| crystal | space group | system | method | remark | result | experiment |
|---|---|---|---|---|---|---|
| Y₅AuSe₄ | I4/m, #87 | Zr_Y (next to 2 Au and 4 Se), 1 in 20 | r²SCAN | - | lattice constant a 9.149 Å; lattice constant c 5.805 Å; mean distance from the doped site to its 6 nearest neighbours 2.836 Å; change in volume per atom -0.929 % | - |
| LaYGa₂ | I4/mmm, #139 | - | r²SCAN | - | lattice constant a 5.192 Å; lattice constant c 7.348 Å; density 6.159 g/cm³; mean distance to the nearest neighbour 3.180 Å; mean distance from Ga to its 8 nearest neighbours 3.180 Å | - |
| RuPtNi₂Si₈ | P1̄, #2 | - | r²SCAN | - | lattice constant a 3.900 Å; lattice constant b 6.789 Å; lattice constant c 6.819 Å | - |
| CuNiO₂ | C2/m, #12 | - | r²SCAN | doubtful | lattice constant a 5.423 Å; lattice constant b 2.820 Å; lattice constant c 5.569 Å; density 6.716 g/cm³; mean distance to the nearest neighbour 1.985 Å; β of the conventional cell 116.4 ° | - |
| Nb₆VPd | I4/mmm, #139 | Ta_V, 1 in 4 | r²SCAN | - | lattice constant a 4.615 Å; lattice constant c 12.94 Å; mean distance from the doped site to its 14 nearest neighbours 3.010 Å; change in volume per atom 0.799 % | - |
| ditantalum pentoxide | Cmmm, #65 | Gd_Ta, 1 in 12 | GGA-PBEsol | - | lattice constant a 3.871 Å; lattice constant b 13.16 Å; lattice constant c 3.895 Å; mean distance from the doped site to its 6 nearest neighbours 2.215 Å; change in volume per atom 2.907 % | - |
| CaMnF6 | Fm-3m | - | r²SCAN | - | lattice constant a 8.107 Å | - |
| TiPdGe | P6̄2m, #189 | Sb_Pd, 11.1% Sb | r²SCAN | - | lattice constant a 6.632 Å; lattice constant c 3.789 Å; mean distance from the doped site to its 4 nearest neighbours 2.771 Å; change in volume per atom 2.444 % | - |
| Si₂S₃Se | Cm, #8 | O_S (site 1 of 3), 4.17% O | HSE06+D3 | - | lattice constant a 11.68 Å; lattice constant b 5.569 Å; lattice constant c 5.645 Å; mean distance from the doped site to its 2 nearest neighbours 1.666 Å; change in volume per atom -1.139 % | - |
| TiWPt2Al4 | Pmm2 | In substituting for Al (site 2 of 4), 1 in 16 | r²SCAN | - | lattice constant a 3.887 Å; lattice constant b 4.031 Å; lattice constant c 7.848 Å; mean distance from the doped site to its 12 nearest neighbours 2.835 Å; change in volume per atom 1.422 % | - |
| alpha-plumbic oxide | - | F_O, 1 in 16 | r²SCAN | - | lattice constant a 5.071 Å; lattice constant b 5.996 Å; lattice constant c 5.534 Å; mean distance from the doped site to its 3 nearest neighbours 2.328 Å; change in volume per atom 2.246 % | - |
| Cu₂InFeSe₄ | I4̄2m, #121 | Cd_Cu, 1 in 8 | r²SCAN | - | lattice constant a 5.753 Å; lattice constant c 11.30 Å; mean distance from the doped site to its 4 nearest neighbours 2.628 Å; change in volume per atom 2.240 % | - |
| enargite-type Cu₃SbS₄ | - | As_Sb, 1 in 4 | r²SCAN | - | lattice constant a 7.508 Å; lattice constant b 6.511 Å; lattice constant c 6.233 Å; mean distance from the doped site to its 4 nearest neighbours 2.276 Å; change in volume per atom -1.585 % | - |
| Ca8Pt5Au | I-4 | - | r²SCAN | - | lattice constant a 8.780 Å; lattice constant c 8.762 Å | - |
| 1T-vanadium(IV) telluride | P3̄m1, #164 | - | r²SCAN+D3(BJ) | - | lattice constant a 3.696 Å; lattice constant c 6.498 Å | a = 3.689, c = 6.405 Å (CdI2 type) |
| Cd₄Zn₂S₃Te₃ | P1, #1 | Au_Cd (site 3 of 4), 1 in 8 | GGA-PBEsol | - | lattice constant a 4.154 Å; lattice constant b 7.474 Å; lattice constant c 11.16 Å; mean distance from the doped site to its 4 nearest neighbours 2.531 Å; change in volume per atom -1.649 % | - |
| Bi₃InS₆ | Cmc2₁, #36 | - | r²SCAN | - | lattice constant a 11.14 Å; lattice constant b 13.80 Å; lattice constant c 6.672 Å | - |
| K₂Li₃I₅ | C2/m, #12 | Mg_Li (4-fold site), 1 in 9 | HSE | - | lattice constant a 15.89 Å; lattice constant b 4.610 Å; lattice constant c 11.34 Å; mean distance from the doped site to its 4 nearest neighbours 3.036 Å; change in volume per atom 2.967 % | - |
| In₅AlAs₆ | P3m1, #156 | - | r²SCAN | - | lattice constant a 4.268 Å; lattice constant c 20.92 Å | - |
| Au₇Ag₆ | R3̄m, #166 | Cd_Ag (16-fold site), 1 in 24 | r²SCAN | - | lattice constant a 5.482 Å; lattice constant c 27.93 Å; mean distance from the doped site to its 16 nearest neighbours 3.243 Å; change in volume per atom 0.292 % | - |
| Mg4NiO5 | C2/m | - | r²SCAN | - | lattice constant a 9.830 Å; lattice constant b 2.971 Å; lattice constant c 7.259 Å | - |
| Pt₃TeSSe₄ | P3m1, #156 | Bi_Se (site 4 of 4), 1 in 16 | r²SCAN+D3(BJ) | - | lattice constant a 3.780 Å; lattice constant c 15.37 Å; mean distance from the doped site to its 3 nearest neighbours 2.738 Å; change in volume per atom -0.148 % | - |
| triiron tetraoxide | I4₁/amd, #141 | Os_Fe (6-fold site), 1 in 12 | r²SCAN | - | lattice constant a 5.987 Å; lattice constant c 8.463 Å; mean distance from the doped site to its 6 nearest neighbours 2.049 Å; change in volume per atom 0.507 % | - |
| SrZr2Pt2 | I4/mmm | - | r²SCAN | - | lattice constant a 4.688 Å; lattice constant c 10.83 Å | - |
| In₃P₂As | C2, #5 | - | HSE | - | lattice constant a 13.35 Å; lattice constant b 5.965 Å; lattice constant c 8.446 Å; density 5.011 g/cm³; mean distance to the nearest neighbour 2.570 Å; β of the conventional cell 108.5 ° | - |
| AuAg | P6̄m2, #187 | - | r²SCAN | - | lattice constant a 2.889 Å; lattice constant c 4.817 Å | - |
| Sr₃LaPd₄ | P4/mmm, #123 | Ag_Pd (8-fold site), 1 in 16 | r²SCAN | - | lattice constant a 3.699 Å; lattice constant c 14.97 Å; mean distance from the doped site to its 8 nearest neighbours 3.276 Å; change in volume per atom 0.779 % | - |
| AgTeSe₄ | P2/c, #13 | - | GGA-PBEsol | - | lattice constant a 4.882 Å; lattice constant b 7.855 Å; lattice constant c 8.788 Å; density 5.777 g/cm³; mean distance to the nearest neighbour 2.535 Å; β of the conventional cell 109.8 ° | - |
| Be2H4BNO3F2 | R3 | - | HSE06+D3 | - | lattice constant a 4.431 Å; lattice constant c 19.19 Å | - |
| Ta₂Mo₃S₅Se₅ | P1, #1 | - | r²SCAN+rVV10 | - | lattice constant a 3.311 Å; lattice constant b 6.561 Å; lattice constant c 14.43 Å | - |
| Ba₂LaRh | P4/nmm, #129 | Ca_Ba (13-fold site), 1 in 16 | r²SCAN | - | lattice constant a 4.155 Å; lattice constant c 19.84 Å; mean distance from the doped site to its nearest neighbour 2.842 Å; change in volume per atom -1.298 % | - |
| TiFe3C | Pm-3m | Hf substituting for Ti, 1 in 8 | r²SCAN | - | lattice constant a 3.724 Å; mean distance from the doped site to its 12 nearest neighbours 2.674 Å; change in volume per atom 0.805 % | - |